DFT results

AlPdTi [No. 194] was studied in optB88-vdW, where its atomic volume equals 15.3 Å^3/atom.
Within OFR2, Ta2Se3 [No. 11] (biaxial ε∥ = -3%, (001) plane) is found to have a theoretical bandgap of 0.00 eV.
Within MN12-SX, α-CF4 [C2/c] (at 2 GPa) is found to have a theoretical minimum direct band gap of 12.42 eV.
Ni6FeZr [No. 123] was studied in AM05 (remark: doubtful: it includes the strain energy of another functional's geometry), where its enthalpy of formation equals -0.23 eV/atom.